{"formula": "clean (11-20) face of GaN", "case": "reaction NH3(g) → NH2* + H* (dissociative adsorption; NH2 goes to the Ga atom and H to the N atom) at two bonded surface atoms (bare Ga and bare N), cell cross-section 1.14 nm² parallel to the surface", "xc": "r2SCAN+rVV10", "Bader charge of the reacting Ga atom at the transition state [e]": 1.67, "Bader charge of the reacting H atom at the transition state [e]": 0.49}